Simulation summary

Calculations on NbFeGe (Pnma) with r²SCAN yield a D_calc of 8.31 g/cm^3, an atomization energy per atom of 5.35 eV/atom and a density of states at the Fermi level of 0.47 per eV per atom. Calculations on sodium cobalt diphosphate (P-421m) with r2SCAN+U+rVV10 yield a maximum on-site magnetic moment of 2.52 Bohr magnetons, a μ0M of 0.00 T and an energetic preference for ferromagnetism over the lowest-lying alternative ordering of -5 meV per magnetic atom. Calculations on NiCoScF7 (Cc) with r2SCAN+U yield a formation energy from the elements of -3.08 eV/atom. Calculations on Sr4ScO5 (R-3m) with r²SCAN yield a formation energy from the elements of -2.96 eV/atom. With r²SCAN, we obtain for Mg14AlCr3O6(CO3)14 (R3) a shear modulus G of 71 GPa and an E of 177 GPa. With r2SCAN+rVV10, we obtain for CdAlSbSe (Pmn21) a shear modulus G of 22 GPa and an E of 59 GPa. Calculations on BiCuNi2O6 (Cmmm) with r2SCAN+U+rVV10 yield a V/N of 10.8 A^3/atom. With r²SCAN, we obtain for Sr2CuNiCoFeN4 (P4mm) a V/N of 13.9 A^3/atom.